Q: What does rev-vdW-DF2//r2SCAN+rVV10 give for the reaction Mo(PhEt)2 → Mo(PhEt)* + PhEt* (Mo(PhEt)2 = bis(ethylbenzene)molybdenum) at a full inhibitor layer of bis(dimethylamino)dimethylsilane (bound by SiMe2(NMe2)2 → SiC6H17N2* + ½ H2; 2.0 per nm²) on bare Mo(110) (1.54 nm² cell) (remark: not checked against measurements; a structure isn't fully relaxed; the inhibitors move aside, over an unknown barrier)?
A: The adsorbed-product state energy with respect to the isolated reactants is -0.71 eV.